Simulation summary

Compound & Space group & System & Method & Result \\
\hline
tetragonal double perovskite Sr2CdWO6 & I4/m & at 6 GPa & GGA-PBEsol & static k value 26.7 \\
Cd2MnI5Cl & No. 8 & - & HSE & computed Eg 3.06 eV \\